Hf₂ZrGeN₄O₂ in P4mm ((1+1) SL) was studied in GGA-PBEsol, where its DOS within ~0.4 eV of EF equals 0.059 states/eV per atom.
BaSrAu₂P₂ in I-4m2 ((1+1) SL) was studied in HSE, where its DOS within ~0.4 eV of EF equals 0.134 states/eV per atom.
V4Cr in R-3m was studied in r²SCAN, where its DOS within ~0.4 eV of EF equals 1.283 states/eV per atom.
Within rMS-RPBEl, LiCo2Si in Fm-3m is found to have a DOS within ~0.4 eV of EF of 0.485 states/eV per atom.